Simulation summary

RPBE//rev-vdW-DF2 gives the reaction N2H4* → 2 NH2* on Ir(111) precovered with 1.9 hfac per nm² (1.61 nm² cell, hfac: hexafluoroacetylacetonate) (remark: the barrier may be too low, as DFT didn't follow the whole path; the clean surface's cell may differ in width) a coverage-induced shift of the transition-state energy from its clean-surface value, both relative to the gas phase of 0.13 eV.
rev-vdW-DF2 gives the reaction CH3CH2I* → CH3CHI* + H* on Mo(110) precovered with 10.7 CO per nm² (1.12 nm² cell) (remark: this method missed its lab check on clean surfaces' barriers; the clean surface's value is doubtful) a coverage-induced shift of the transition-state energy from its clean-surface value, both relative to the gas phase of 2.14 eV.
RPBE//rev-vdW-DF2 gives the Langmuir–Hinshelwood step BH₃* + F* → BH₂* + HF* on the (0001) surface of Ru precovered with 11.8 F per nm² (slab area 1.02 × 10⁻¹⁴ cm² per cell) (remark: only an estimate, as no saddle converged; it binds differently on the clean surface) a coverage-induced shift of the transition-state energy from its clean-surface value, both relative to the gas phase of 3.62 eV.
r2SCAN+rVV10//rev-vdW-DF2 predicts that the reaction MoF5* → MoF4* + F* on Si-terminated tetragonal MoSi2(112) precovered with 5.6 I per nm² (1.24 nm² cell) (remark: the same calculation in rev-vdW-DF2 missed its lab check on clean surfaces' barriers; the surface itself rearranges; the layer rearranges into a higher form than its reference, and a lower one may exist; the search may have missed a lower arrangement of the layer; it binds differently on the clean surface; further bonds break past the saddle) has a coverage-induced shift of the transition-state energy from its clean-surface value, both relative to the gas phase of 2.24 eV.
RPBE//rev-vdW-DF2 gives the reaction Ni(iPr-amd)2* → Ni(iPr-amd)* + iPr-amd* on Ni/Si-terminated NiSi(111) precovered with 2.6 H per nm² (1.54 nm² cell, iPr-amd: N,N'-diisopropylacetamidinate) (remark: the layer rearranges into a higher form than its reference, and a lower one may exist; the clean surface was searched harder than the layer; it binds differently on the clean surface; the clean surface's value is doubtful) a coverage-induced shift of the transition-state energy from its clean-surface value, both relative to the gas phase of -0.60 eV.
optB88-vdW//rev-vdW-DF2 predicts that the reaction SiHCl₃* → SiHCl₂* + Cl* on Ru/Si-terminated CsCl-type RuSi(110) precovered with 12.3 O per nm² (slab area 0.97 × 10⁻¹⁴ cm² per cell) (remark: the same calculation in rev-vdW-DF2 missed its lab check on clean surfaces' barriers; the layer has a lower arrangement that the search missed; the barrier may be too high, as the path starts above the reactants' lowest state; the surface itself rearranges; counts from the reactant's rearranged layer; the top may be too high, as its layer is in a higher form than the reactant's; the search may have missed a lower arrangement of the layer; may include a further rebuilding of the surface; the clean surface's value is doubtful; it binds differently on the clean surface) has a coverage-induced shift of the transition-state energy from its clean-surface value, both relative to the gas phase of 2.21 eV.
optB88-vdW//rev-vdW-DF2 predicts that the reaction Si2H6* → 2 SiH3* on Si-terminated Mo3Si(110) precovered with 3.0 CO per nm² (1.35 nm² cell) (remark: the same calculation in rev-vdW-DF2 missed its lab check on clean surfaces' barriers; the clean surface's value is doubtful) has a coverage-induced shift of the transition-state energy from its clean-surface value, both relative to the gas phase of 0.01 eV.
optB88-vdW//rev-vdW-DF2 predicts that the reaction Si₃H₈* → SiH₃SiH₂* + SiH₃* on Co/Si-terminated CoSi(100) precovered with 1.9 (Cp) per nm² (slab area 1.56 × 10⁻¹⁴ cm² per cell) (remark: the same calculation in rev-vdW-DF2 missed its lab check on clean surfaces' barriers; the clean surface's cell may differ in width) has a coverage-induced shift of the transition-state energy from its clean-surface value, both relative to the gas phase of 0.32 eV.
r2SCAN+rVV10//rev-vdW-DF2 predicts that the reaction Si3H8* → SiH3SiHSiH3* + H* on Si-terminated C54-TiSi2(111) precovered with 8.8 Br per nm² (1.36 nm² cell) (remark: the same calculation in rev-vdW-DF2 missed its lab check on clean surfaces' barriers; the layer has a lower arrangement that the search missed; the surface itself rearranges; counts from the reactant's rearranged layer; the top may be too high, as its layer is in a higher form than the reactant's; the search may have missed a lower arrangement of the layer; may include a further rebuilding of the surface; the layer is metastable; it binds differently on the clean surface; the clean surface's value is doubtful) has a coverage-induced shift of the transition-state energy from its clean-surface value, both relative to the gas phase of 2.64 eV.
RPBE//rev-vdW-DF2 gives H₂O₂* → OOH* + H*, Rh(111), 2.5 Me-amd nm⁻² precoverage (1.57 nm² cell, Me-amd: N,N'-dimethylacetamidinate) (remark: a reactant or product has no intact minimum; the clean surface's value is doubtful; the clean surface's cell may differ in width) a coverage-induced shift of the transition-state energy from its clean-surface value, both relative to the gas phase of 0.00 eV.
r2SCAN+rVV10//rev-vdW-DF2 predicts that the reaction SiHCl3* → SiCl3* + H* on Si-terminated NiSi2(111) precovered with 7.8 CO per nm² (1.15 nm² cell) (remark: the same calculation in rev-vdW-DF2 missed its lab check on clean surfaces' barriers; the layer has a lower arrangement that the search missed; counts from the reactant's rearranged layer; the top may be too high, as its layer is in a higher form than the reactant's; the layer is metastable; only an estimate, as no saddle converged; it binds differently on the clean surface) has a coverage-induced shift of the transition-state energy from its clean-surface value, both relative to the gas phase of 1.04 eV.
rev-vdW-DF2 gives the reaction AlH(CH3)2* → Al(CH3)2* + H* on Al-terminated γ-TiAl(110) precovered with 7.3 I per nm² (1.37 nm² cell) (remark: this method missed its lab check on clean surfaces' barriers; the layer has a lower arrangement that the search missed; the surface itself rearranges; counts from the reactant's rearranged layer; the search may have missed a lower arrangement of the layer; may include a further rebuilding of the surface; the barrier may be too low, as DFT didn't follow the whole path; it binds differently on the clean surface) a coverage-induced shift of the transition-state energy from its clean-surface value, both relative to the gas phase of 0.87 eV.
r2SCAN+rVV10//rev-vdW-DF2 gives the reaction Co(tmeda)Cl2* → Co(CH3N(CH2)CH2CH2N(CH3)CH3)Cl2* + H* on Si-terminated CoSi2(111) precovered with 8.1 H per nm² (1.49 nm² cell, tmeda: tetramethylethylenediamine) (remark: the same calculation in rev-vdW-DF2 missed its lab check on clean surfaces' barriers; the layer has a lower arrangement that the search missed; the barrier may be far too high, as the path may not begin at the reactant's lowest pose; the clean surface was searched harder than the layer; the clean surface's value is doubtful) a coverage-induced shift of the transition-state energy from its clean-surface value, both relative to the gas phase of 1.86 eV.
optB88-vdW//rev-vdW-DF2 predicts that the reaction Al(CH3)2Cl* → Al(CH3)Cl* + CH3* on Al-terminated RuAl(100) precovered with 2.5 acac per nm² (1.61 nm² cell, acac: acetylacetonate) (remark: the same calculation in rev-vdW-DF2 missed its lab check on clean surfaces' barriers; the saddle has no imaginary mode on a rigid slab; it binds differently on the clean surface; the clean surface's cell may differ in width) has a coverage-induced shift of the transition-state energy from its clean-surface value, both relative to the gas phase of 0.04 eV.
rev-vdW-DF2 predicts that dissociation of adsorbed SiH₂Cl₂ into SiHCl₂* and H* on Si-terminated WSi₂(112) (tetragonal phase) bearing 9.6 CO per nm² (slab area 1.24 × 10⁻¹⁴ cm² per cell) (remark: this method missed its lab check on clean surfaces' barriers; the layer has a lower arrangement that the search missed; the surface itself rearranges; counts from the reactant's rearranged layer; the top may be too high, as its layer is in a higher form than the reactant's; the search may have missed a lower arrangement of the layer; may include a further rebuilding of the surface; the layer is metastable; only an estimate, as no saddle converged; it binds differently on the clean surface) has a coverage-induced shift of the transition-state energy from its clean-surface value, both relative to the gas phase of 1.40 eV.